DFT results

crystal, space group, system, method, result
Sr3TiFe2O9, P-3m1, -, GGA-PBEsol, mean density of states in a window of roughly ±0.4 eV centred on EF 0.279 states/eV per atom; degree of spin polarisation around EF -17.55 %; maximum spin magnetic moment on a single atom 2.437 Bohr magnetons
L12 Pd3Sn, Pm-3m, "Rh replacing Sn (RhSn), substitution level 1/8", r²SCAN, ΔE_sub 2.83 eV
Mo7Ag, P4/mmm, "neutral Mo vacancy (site 3 of 3), 32-atom cell", HSE, mean density of states in a window of roughly ±0.4 eV centred on EF 0.659 states/eV per atom
TiTaMoRu, F-43m, "Sc replacing Ta (ScTa), substitution level 1/8", HSE12s, mean density of states in a window of roughly ±0.4 eV centred on EF 0.682 states/eV per atom
Au4Sn2Bi3, C2/m, "(010) surface, 8.4 Å film", GGA-PBEsol, surface energy per unit area 0.58 J m-2
TiAuAl, I4mm, "(110) surface, 8.3 Å film", r²SCAN, average nearest-neighbour interatomic distance 2.707 Å; slab thickness between the outermost nuclei 6.284 Å; shortest interatomic contact 2.659 Å
MgHfAs2, R-3m, -, r²SCAN, mean density of states in a window of roughly ±0.2 eV centred on EF 0.149 states/eV per atom
HfSSe, C2/m, "atomically thin sheet, layer number N = 1", PET-MAD-S 1.6+D3(BJ) (machine-learned potential), cleavage energy Ecl 0.34 J m-2